Simulation summary

amorphous Si₃N₄, N monovacancy, mean over sites
functional: HSE06
remark: this method missed its lab check in oxides; a learned potential made the glass
-1 → 0 charge transition level above the valence band top, atoms fixed in the relaxed structure of charge state -1: 1.26 eV
vertical defect level below E_c, charge state -1 to 0: 2.96 eV

amorphous silicon-nitrogen-oxygen (40 at.% Si, 40 at.% N and 20 at.% O), substitutional Ni on the Si site, mean over sites
functional: HSE06
remark: this method missed its lab check in oxides; a learned potential made the glass; only 3 of 6 sites gave a value
+1 → 0 charge transition level above the valence band top, atoms fixed in the relaxed structure of charge state +1: 1.34 eV
vertical defect level below E_c, charge state +1 to 0: 3.51 eV

amorphous hafnium-oxygen (33.3 at.% Hf and 66.7 at.% O), substitutional Cu on the Hf site, mean over sites
functional: HSE06
remark: this method missed its lab check; a learned potential made the glass
-2 → -3 charge transition level above the valence band top, atoms fixed in the relaxed structure of charge state -2: 5.05 eV
vertical defect level below E_c, charge state -2 to -3: 0.57 eV
-3 → -2 charge transition level above the valence band top, atoms fixed in the relaxed structure of charge state -3: 1.98 eV
vertical defect level below E_c, charge state -3 to -2: 3.64 eV